Computed values

[r2SCAN+rVV10] antiparallel bilayer of GaSe-type AlS on H-MoTe2 in AbA AccA stacking, stacking listed bottom to top, anions in uppercase, layers strained to a common in-plane lattice constant (remark: not checked against measurements): energy relative to AbA BaaB stacking = 64.99 meV per unit cell, d_int (distance between the layers' facing atomic planes) = 4.039 angstrom, electrostatic potential offset between vacuum plateaus (top minus bottom) = 33.8 mV
[rev-vdW-DF2] an antiparallel bilayer of GaS on H-MoTe2 in AbA CbbC stacking, sites lettered from the bottom, anions in capitals, strained to a common lattice (remark: not checked against measurements; sensitive to the choice of valence shells): energy relative to AbA BaaB stacking = 12.43 meV per unit cell, d_int (distance between the layers' facing atomic planes) = 3.342 angstrom